Simulation summary

According to HSE06 (relaxed in HSE06) + transition-state theory with r²SCAN prefactors, interstitial H in amorphous In-Ga oxide (In:Ga = 1:1) (180-atom sample no. 6) (remark: a learned potential made the glass; the activation energy is too high, to judge by measurements) has a log10 of the diffusion prefactor in cm²/s (charge +1, 100 to 400 °C) of -1.4.

At the HSE06 (relaxed in HSE06) + transition-state theory with r²SCAN prefactors level, vacant O site in amorphous Ga–Zn oxide (Ga:Zn = 1:2) (structure 7, 156 atoms per cell) (remark: a learned potential made the glass; not checked against measurements; corrected for the glass's own relaxation) shows a log10 of the diffusion prefactor in cm²/s (charge +2, 100 to 400 °C) of -0.5.

At the HSE06 + transition-state theory with r²SCAN prefactors level, vacant O site in amorphous In–Zn oxide (In:Zn = 1:2) (structure 1, 156 atoms per cell) (remark: a learned potential made the glass; not checked against measurements) shows a log10 of the diffusion prefactor in cm²/s (charge +2, 100 to 400 °C) of -1.5.

According to r²SCAN + transition-state theory, an O vacancy in amorphous In-Ga-Zn oxide (In:Ga:Zn = 1:4:1) (174-atom sample no. 6) (remark: a learned potential made the glass; not checked against measurements; corrected for the glass's own relaxation) has a log10 of the diffusion prefactor in cm²/s (charge +2, 100 to 400 °C) of -1.6.